Calculated properties

Al1 Ru1 [Pm-3m], vacancy-mediated migration of zirconium, starting from Zr on Ru's site and a vacancy of Ru, whose lowest pair has Zr moved to Al's site
functional: PBEsol on r²SCAN geometries
remark: the same calculation in r2SCAN missed its lab check; an upper bound
activation energy for diffusion with a frozen-in vacancy concentration: 2.20 eV

gaseous ZnPh2, name: diphenylzinc
functional: binary-encounter-Bethe (BEB) theory on G0W0 levels//ωB97X-D3(BJ)
remark: this method missed its lab check
peak electron-impact total ionization cross section (TICS): 31.2 Å²

hexagonal La$_{2}$O$_{3}$, Ge$_\text{La}$-O$_\text{i}$ pair, in its lowest form at each charge
functional: DFT (r2SCAN)
remark: not checked against measurements
lowest diagonal component of the elastic dipole tensor in its principal axes, for charge state -1 and a Fermi level at the valence band edge (positive if it swells the crystal): 0.4 eV
second-largest principal value of the elastic dipole tensor P$_{ij}$ at q = -1 with the Fermi level at the valence band edge (positive sign for expansion): 0.9 eV
maximum eigenvalue of the elastic dipole tensor P$_{ij}$ for q = -1 and E$_{F}$ = E$_{VBM}$ (positive = expansive): 8.0 eV

splitting of Ni(CO)$_{4}$* into Ni(CO)$_{3}$* and CO* on the silicon-terminated (111) face of NiSi$_{2}$ already carrying 15.6 adsorbed nickel atoms per square nanometer, 1.15 nm² cell
functional: rev-vdW-DF2
remark: this method missed its lab check on clean surfaces' barriers; the saddle is mainly another motion than the bond's breaking; it binds differently on the clean surface
ΔE$_{a}$,app (covered − clean), with gas-phase reference states: -1.10 eV

an O vacancy holding one H in amorphous In-Ge oxide (In:Ge = 5:1), mean over sites
functional: HISS + transition-state theory with r²SCAN prefactors
remark: a learned potential made the glass; not checked against measurements; in r2SCAN it would probably ionise first at some sites
common logarithm of the jump frequency in s⁻¹ for the lowest-barrier H migration step among metal cations, charge state +1, at 100 °C: -6.6
common logarithm of the jump frequency in s⁻¹ for the lowest-barrier H migration step among metal cations, charge state +1, at 250 °C: -1.1
common logarithm of the jump frequency in s⁻¹ for the lowest-barrier H migration step among metal cations, charge state +1, at 400 °C: 1.9

chromium at the Σ5 (310)[001] symmetric tilt grain boundary in fcc rhodium, substituting for Rh 1.8 Å from the boundary plane, one solute atom per 0.91 nm²
functional: DFT (r2SCAN)
remark: this method missed its lab check
energy of the segregated solute minus that of the solute on a substitutional site in bulk Rh: 0.00 eV

the reaction AlH3(N(CH3)3)* → AlH2(N(CH3)3)* + H* on Al/Rh-terminated RhAl(110) precovered with 3.0 CH2CHCH2 per nm², 1.01 nm² cell
functional: harmonic transition-state theory on r²SCAN+rVV10//rev-vdW-DF2
remark: the same calculation in rev-vdW-DF2 missed its lab check on clean surfaces' barriers; may be too fast, as any rise to the separated fragments isn't counted
log10 of the forward rate constant in s⁻¹ at 200 °C: 10.9
log10 of the forward rate constant in s⁻¹ at 300 °C: 11.3
log10 of the forward rate constant in s⁻¹ at 400 °C: 11.5
log10(reaction probability per collision from the gas) at 300 °C, site blocking by the layer ignored: 0.0

rutile TiO2 with 1 Pb for Ti and 2 Ta for Ti in 16 formula units, lowest arrangement found, stress-free, space group P1, the ideal rutile cell's axes a ≤ b, single domain at 0 K and fixed strain
functional: DFT (LDA)
remark: the same calculation in r2SCAN+rVV10 missed its lab check; the rutile cell can't hold a distortion that may lower it; the cell is polar, so this may be a frozen ferroelectric's response; the gap is narrow, which makes responses unsure; undoped rutile TiO2 comes out much too soft
directionally averaged static relative permittivity ε$_{r}$: 343
a-axis static dielectric constant: 290
zero-frequency dielectric constant for E ∥ b: 358
static dielectric constant along c: 380

Al3 Nb1 [I4/mmm], D022 structure, under a constant hydrostatic pressure of 4 GPa, in tension along [001], other stresses relaxed, stress and strain counted from the hydrostatic state
functional: DFT (PBEsol)
tensile stress (true) at 1% extension: 2.86 GPa
tensile stress (true) at 2.5% extension: 6.98 GPa
tensile stress (true) at 5% extension: 13.3 GPa
tensile stress (true) at 7.5% extension: 18.8 GPa
tensile stress (true) at 10% extension: 23.5 GPa
tensile stress (true) at 12.5% extension: 27.4 GPa

gaseous HfOF, name: fluorooxohafnium
functional: binary-encounter-Bethe (BEB) theory on G0W0 levels//ωB97X-D3(BJ)
remark: not checked against measurements
total electron impact ionisation cross-section at 50 eV: 7.13 Å²
total electron impact ionisation cross-section at 70 eV: 7.66 Å²
total electron impact ionisation cross-section at 100 eV: 7.65 Å²
total electron impact ionisation cross-section at 200 eV: 6.41 Å²
total electron impact ionisation cross-section at 500 eV: 3.96 Å²
total electron impact ionisation cross-section at 1000 eV: 2.46 Å²

the reaction Si3H8* → SiH3SiHSiH3* + H* on Si-terminated C54-TiSi2(111) precovered with 15.4 F per nm², 1.36 nm² cell
functional: harmonic transition-state theory on RPBE//rev-vdW-DF2
remark: the surface itself rearranges; the layer rearranges into a lower form than its reference; an adsorbed state may be short-lived; it may split as it lands; the layer has a lower arrangement that the search missed; counts from the reactant's rearranged layer; the top may be too high, as its layer is in a higher form than the reactant's; may include a further rebuilding of the surface; the reactant is unbound in this method, so this means little
log10 of the forward rate constant in s⁻¹ at 200 °C: -18.6
log10 of the forward rate constant in s⁻¹ at 300 °C: -13.3
log10 of the forward rate constant in s⁻¹ at 400 °C: -9.5

SiH$_{3}$CH$_{3}$* dissociating to SiH$_{2}$CH$_{3}$* + H* on Ni/Si-terminated NiSi(111) at 1.9 acac/nm², 1.54 nm² cell, acac: acetylacetonate
functional: rev-vdW-DF2
Si–H distance in the transition state, breaking bond: 1.67 Å
absolute value of the transition-state imaginary frequency, frozen slab: 256 cm⁻¹
net adsorbate charge at the transition state from Bader analysis: -0.16 e
zero-point energy contribution to the forward activation barrier: -0.07 eV